Pt4CuAl7 (R3m), V_Pt⁰ center (site 3 of 4), supercell size: 48 atoms
functional: PBEsol
DOS near EF (about ±0.4 eV): 0.384 states/eV per atom

LaRhGe (010) (C2/m), thickness t = 8.8 Å
functional: WC
vacuum work function: 3.23 eV

wolframite-type NiMoO4 (P2/c), (001) surface, 9.7 Å film
functional: PBEsol
remark: not the ground state
γ_surf: 1.13 J m-2

Ge4Si5C3 (P3m1)
functional: v2-sregTM
DOS near EF (about ±0.4 eV): 0.160 states/eV per atom